At the vdW-DF-C09 level, Pt5Ni3Si8 (space group Pm) shows a density of states within about 0.4 eV of the Fermi level of 0.269 states/eV per atom.
According to HSEsol, the (11-20) surface of CsY2TlSe4 (space group P-6m2) (6.2 Å film) has a calculated band gap of 2.3 eV.
At the DFT (PBEsol) level, a neutral sulfur vacancy (site 8 of 8) in ordered Mg0.375Cd0.125Zn0.5S (space group Cm) (32-atom cell) shows a calculated widest gap near the Fermi level of 1.719 eV and a calculated gap between filled and empty levels of 1.719 eV.
At the DFT (PBEsol) level, N2OZr2 (space group I4/mmm) shows a shear modulus (Hill average) of 38.62 GPa, a Young's modulus (Hill average) of 107.1 GPa, an elastic constant C11 of 188.9 GPa, an elastic constant C12 of 132.6 GPa and an elastic constant C13 of 127.7 GPa.
At the HSE06 hybrid DFT level, antimony substituting for magnesium in CaCl6Li2Mg (space group R3) (1 in 4) (remark: doubtful: it includes the strain energy of another functional's geometry) shows a substitution energy of 5.3 eV.
According to r2SCAN meta-GGA, a neutral copper-on-selenium antisite in CuScSeSrTe2 (space group Cmcm) (36-atom cell) (remark: doubtful) has a net spin moment of the cell of 0.249 μB and a largest spin moment on one atom of 0.027 μB.
According to HSE12, the HfMgSc2 (10-10) surface (space group R-3m) (5.5 Å film) has a calculated band gap of 0.0 eV.
According to DFT (PBEsol), the GeO6SiSn (11-20) surface (space group P312) (4.8 Å film) has a surface energy of 1.4 J/m2.
At the r2SCAN+SOC level, the Si6V2W (001) surface (space group C222) (12.7 Å film) shows a work function of 4.1 eV.
At the PET-OMAD-S+D3(BJ) (machine-learned potential) level, a 2D form of ordered WS1.5Te0.5 (space group C2/m) (1 layer) shows a formation energy of -0.6 eV/atom.
At the BEEF-vdW level, the AgPtRu2 (11-20) surface (space group R3m) (4.1 Å film) shows a density of states within about 0.2 eV of the Fermi level of 1.429 states/eV per atom.
At the BEEF-vdW level, a sheet of Zr3TiS8 shows an ionization potential of 6.7 eV.
According to vdW-DF-cx, a neutral sulfur vacancy (site 1 of 3) in BBiCaS4 (space group P-1) (28-atom cell) has a calculated widest gap near the Fermi level of 1.403 eV and a calculated gap between filled and empty levels of 1.403 eV.
According to optB88-vdW, the Ag2AuPt (11-20) surface (space group R-3m) (7.0 Å film) (remark: doubtful: it includes the strain energy of another functional's geometry) has a surface energy of 1.5 J/m2.
At the r2SCAN+SOC level, the Hf4Rh3Zn (100) surface (space group I4/mmm) (6.9 Å film) shows a density of states within about 0.2 eV of the Fermi level of 0.578 states/eV per atom.
According to GW (G0W0@PBE), half-Heusler GePdZr has a calculated widest gap near the Fermi level of 0.924 eV and a calculated gap between filled and empty levels of 0.924 eV.
At the DFT (PBEsol) level, ordered GaSc0.5Al1.5N2P (space group Cm) shows a formation energy of -0.7 eV/atom.
At the r2SCAN meta-GGA level, Sn substituting for Al in Ni2AlO4 (space group I41/amd) (1 in 4) shows a lattice constant a of 5.795 Å, a lattice constant c of 8.205 Å, a mean distance from the doped site to its 4 nearest neighbours of 1.962 Å and a change in volume per atom of 4.024 %.
According to DFT (PBEsol), AsGaMg (space group C2) (remark: without LO-TO splitting) has a highest zone-center phonon of 294 cm-1.
At the optPBE-vdW level, cadmium substituting for gallium in GaZn2 (space group I4/mmm) (1 in 9) shows a density of states within about 0.4 eV of the Fermi level of 0.262 states/eV per atom.
At the r2SCAN meta-GGA level, the Al2BaPdPt (110) surface (space group Cmme) (8.9 Å film) shows a mean distance to the nearest neighbour of 2.646 Å, a distance between the film's outermost nuclei of 7.115 Å and a shortest distance between two atoms of 2.458 Å.
At the HSE06 hybrid DFT level, Ag3SbO4 (space group P4122) shows a calculated band gap of 1.2 eV.
According to BEEF-vdW, As2BaCu4 (space group R-3m) has a density of states within about 0.4 eV of the Fermi level of 0.266 states/eV per atom.
According to r2SCAN meta-GGA, the (100) surface of Sc2AlN3 (space group P21/m) (16.0 Å film) has a mean distance to the nearest neighbour of 2.062 Å, a distance between the film's outermost nuclei of 14.59 Å and a shortest distance between two atoms of 1.882 Å.